First-principles data

an isolated neutral C–Mg atom pair (lowest state found, E(AB) − E(A) − E(B)) was studied in scalar-relativistic LDA (remark: not checked against measurements), where its interaction energy (1.3 Å apart) equals 6.584 eV, its interaction energy (1.4 Å apart) equals 3.561 eV, its interaction energy (1.5 Å apart) equals 1.286 eV, its interaction energy (1.6 Å apart) equals -0.223 eV, its interaction energy (1.8 Å apart) equals -1.756 eV and its interaction energy (2 Å apart) equals -2.198 eV.
an isolated neutral Ne–Zr atom pair (lowest state found, E(AB) − E(A) − E(B)) was studied in scalar-relativistic LDA (remark: not checked against measurements), where its interaction energy (0.2 Å apart) equals 7632.0 eV, its interaction energy (0.25 Å apart) equals 4774.8 eV, its interaction energy (0.3 Å apart) equals 3117.2 eV, its interaction energy (0.35 Å apart) equals 2121.2 eV, its interaction energy (0.4 Å apart) equals 1501.7 eV and its interaction energy (0.45 Å apart) equals 1099.8 eV.
Within scalar-relativistic Hartree-Fock, an isolated pair of neutral Ti and Ge atoms (lowest electronic state found, relative to the separate atoms) (remark: not checked against measurements) is found to have an interaction energy (0.25 Å apart) of 7678.1 eV, an interaction energy (0.3 Å apart) of 4981.7 eV, an interaction energy (0.35 Å apart) of 3420.7 eV, an interaction energy (0.4 Å apart) of 2448.6 eV, an interaction energy (0.45 Å apart) of 1717.2 eV and an interaction energy (0.5 Å apart) of 1219.2 eV.
Within scalar-relativistic LDA, an isolated neutral P–Cl atom pair (lowest state found, E(AB) − E(A) − E(B)) (remark: not checked against measurements) is found to have an interaction energy (1.6 Å apart) of -1.238 eV and an interaction energy (1.8 Å apart) of -3.825 eV.
an isolated neutral He–Au atom pair (lowest state found, E(AB) − E(A) − E(B)) was studied in scalar-relativistic ωB97M-V (remark: not checked against measurements), where its interaction energy (0.1 Å apart) equals 9629.4 eV, its interaction energy (0.125 Å apart) equals 6560.1 eV, its interaction energy (0.15 Å apart) equals 4666.6 eV, its interaction energy (0.2 Å apart) equals 2583.6 eV, its interaction energy (0.25 Å apart) equals 1582.6 eV and its interaction energy (0.3 Å apart) equals 1043.2 eV.
Within scalar-relativistic MP2, an isolated neutral Te–Cs atom pair (lowest state found, E(AB) − E(A) − E(B)) (remark: not checked against measurements) is found to have an interaction energy (0.8 Å apart) of 809.4 eV, an interaction energy (0.9 Å apart) of 521.1 eV, an interaction energy (1 Å apart) of 339.8 eV, an interaction energy (1.1 Å apart) of 228.7 eV, an interaction energy (1.2 Å apart) of 157.8 eV and an interaction energy (1.3 Å apart) of 110.9 eV.
Within scalar-relativistic PBE0, an isolated neutral Hf–Bi atom pair (lowest state found, E(AB) − E(A) − E(B)) (remark: not checked against measurements) is found to have an interaction energy (1 Å apart) of 346.8 eV and an interaction energy (1.1 Å apart) of 224.2 eV.
Within scalar-relativistic ωB97M-V, an isolated neutral Ge–Pb atom pair (lowest state found, E(AB) − E(A) − E(B)) (remark: not checked against measurements) is found to have an interaction energy (0.35 Å apart) of 9061.0 eV, an interaction energy (0.4 Å apart) of 6252.9 eV, an interaction energy (0.45 Å apart) of 4425.4 eV, an interaction energy (0.5 Å apart) of 3159.8 eV, an interaction energy (0.6 Å apart) of 1676.3 eV and an interaction energy (0.7 Å apart) of 960.1 eV.
Within scalar-relativistic Hartree-Fock, an isolated neutral Ti–W atom pair (lowest state found, E(AB) − E(A) − E(B)) (remark: not checked against measurements) is found to have an interaction energy (0.7 Å apart) of 649.8 eV, an interaction energy (0.8 Å apart) of 376.0 eV and an interaction energy (0.9 Å apart) of 222.0 eV.
Within scalar-relativistic PBE0, an isolated neutral Ga–I atom pair (lowest state found, E(AB) − E(A) − E(B)) (remark: not checked against measurements) is found to have an interaction energy (0.3 Å apart) of 9836.5 eV, an interaction energy (0.35 Å apart) of 6634.8 eV, an interaction energy (0.4 Å apart) of 4679.3 eV, an interaction energy (0.45 Å apart) of 3297.3 eV, an interaction energy (0.5 Å apart) of 2365.0 eV and an interaction energy (0.6 Å apart) of 1317.0 eV.
an isolated neutral Kr–Sr atom pair (lowest state found, E(AB) − E(A) − E(B)) was studied in scalar-relativistic r²SCAN (remark: not checked against measurements), where its interaction energy (0.3 Å apart) equals 8699.4 eV, its interaction energy (0.35 Å apart) equals 5866.4 eV, its interaction energy (0.4 Å apart) equals 4065.7 eV, its interaction energy (0.45 Å apart) equals 2940.0 eV, its interaction energy (0.5 Å apart) equals 2191.3 eV and its interaction energy (0.6 Å apart) equals 1178.1 eV.
an isolated neutral Nb–La atom pair (lowest state found, E(AB) − E(A) − E(B)) was studied in scalar-relativistic r²SCAN (remark: not checked against measurements; r2SCAN's free La atom has a configuration that isn't the lowest in CCSD(T)), where its interaction energy (1.8 Å apart) equals 3.009 eV, its interaction energy (2 Å apart) equals -1.513 eV and its interaction energy (2.2 Å apart) equals -2.732 eV.